Computed values

fcc W | LAK | calculated energy gap 0.0 eV; vs observed: W (phase not stated): band gap 0 eV (a metal, no gap)
Nb<sub>4</sub>AsP<sub>3</sub> (No. 5), ε<sub>biax</sub> = +1.5% in the (010) plane | PET-MAD-S 1.6 (machine-learned potential) | volume per atom 17 A^3/atom
NbTaO<sub>5</sub> (No. 11), sheared by +2.25% between the [100] and [010] axes | DFT-PBE | calculated energy gap 2.1 eV
SnAlCu<sub>3</sub>Ag<sub>3</sub> (No. 6), ε<sub>biax</sub> = +3.6% in the (001) plane | DFT (r2SCAN) | lattice parameter a 4.973 Å | length of lattice vector b 4.571 Å | cell parameter along the c axis 5.632 Å | D<sub>calc</sub> 8.561 g/cc | avg. NN distance r<sub>NN</sub> 2.676 Å | minimum first-shell distance around Ag 2.695 Å
Sn<sub>2</sub>Cu<sub>3</sub>Ag<sub>3</sub> (No. 38), ε<sub>biax</sub> = -1.6% in the (001) plane | DFT-PBEsol (remark: doubtful) | energy relative to the unstrained structure 3.931 meV per atom
Ni<sub>8</sub>CoFe<sub>2</sub>Mn (No. 99) | PET-OMat-S (machine-learned potential) | volume per atom 11 A^3/atom
AuGaSi (F-43m) | RPBE | calculated energy gap 0.0 eV
Fe2PtPdNi8 (P2/m) | PET-OMat-S (machine-learned potential) | enthalpy of formation -0.1 eV atom⁻¹
AgCuRu (No. 107) | DFT-PBEsol | D<sub>calc</sub> 10.93 g/cc | avg. NN distance r<sub>NN</sub> 2.614 Å | lattice parameter a 2.622 Å | cell parameter along the c axis 12.05 Å | average distance from the Ag site to its 8 nearest neighbors 2.677 Å
B20 CoGe (P213) | DFT-PBEsol | volume per atom 12 A^3/atom
V<sub>2</sub>SnCGe<sub>2</sub> (No. 156) | rev-vdW-DF2 | calculated energy gap 0.0 eV
Al<sub>4</sub>Pt<sub>3</sub>Ir (No. 6) | DFT-PBEsol | D<sub>calc</sub> 12.29 g/cc | avg. NN distance r<sub>NN</sub> 2.524 Å | lattice parameter a 5.350 Å | length of lattice vector b 4.136 Å | cell parameter along the c axis 5.408 Å | β angle of the conventional unit cell 90.07 deg
SnBi<sub>2</sub>SrO<sub>6</sub> (No. 155) | PW91 (remark: doubtful: it includes the strain energy of another functional's geometry) | enthalpy of formation -1.5 eV atom⁻¹
Ni2Cu5 (C2/m), -2% biaxial strain in the (001) plane | EAM (force field) | energy relative to the unstrained structure 6.214 meV per atom | average in-plane stress (σ<sub>xx</sub> + σ<sub>yy</sub>)/2 (tensile > 0) -4.432 GPa
GeSi<sub>2</sub> (No. 156), uniaxial [0001] strain of -3% | DFT-PBEsol | energy relative to the unstrained structure 10.03 meV per atom | axial stress under uniaxial loading (tensile positive) -5.076 GPa
Co<sub>3</sub>Mo<sub>3</sub>Ti<sub>2</sub> (No. 38) | DFT-PBE | DOS within ~0.2 eV of E<sub>F</sub> 1.365 states/eV per atom